DFT results

compound, symmetry, case, functional, remark, result
TaNb3W3Mo, R3m, "neutral V_Nb center (next to 3 Mo, 6 Nb, 1 Ta and 4 W), 32 atoms per supercell", PBEsol, -, density of states within about 0.4 eV of the Fermi energy 0.757 states/eV per atom
Ca2MnTaO6, P2_1/m, -, PBEsol, -, calculated electronic band gap 0.0 eV
Cs2WO2F4, C2/m, -, r2SCAN, -, average volume per atom 19 Å³ per atom
V2Cr2GaSe8(110) surface, Imm2, film thickness 15.1 Å, r2SCAN, -, largest local spin magnetic moment μ_spin 2.998 μB
HfPd4Te5Se5, P3m1, "neutral V_Te center (site 3 of 5), relative to the pure elements, supercell of 45 atoms", optB88-vdW, doubtful: it includes the strain energy of another functional's geometry, energy of formation 0.8 eV
Ni6SnSe2, Cm, "Bi_Sn center, 1 in every 4 substituted", PBEsol, -, energy of substitution 1.5 eV
Mg2Cd3Zn3S8, Pm, "Be_Mg center (site 2 of 2), 1 in every 4 substituted", PBEsol, -, energy of substitution 1.0 eV
LaPtAuSi2, P4/nmm, "(100) surface, 8.6 Å film", HSE06, -, calculated electronic band gap 0.0 eV